DFT results

trigonal Ba5Ta4O15 in P-3m1, +3% biaxial strain parallel to (0001) | PET-OMAD-S+D3(BJ) (machine-learned potential) | energy relative to the unstrained structure: 19.88 meV per atom | average in-plane stress (tensile positive): 7.387 GPa